First-principles data

Task: estimate the r²SCAN+rVV10 result for rock-salt-structured SrO with Sr-site Mg substitution (1 in 16 f.u.) (R3m phase, no external stress) (remark: not checked against measurements).
Answer: oxygen character of the valence-band-edge states 0.94, strontium character of the valence-band-edge states 0.06 and strontium character of the conduction-band-edge states 0.97

Task: estimate the r²SCAN+rVV10 result for anatase TiO2:Y,W (2 Y and 1 W at Ti sites, 16-formula-unit cell) (most stable configuration found, fully relaxed cell, P1 symmetry) (remark: not checked against measurements).
Answer: oxygen character of the valence-band-edge states 0.95 and titanium character of the conduction-band-edge states 0.91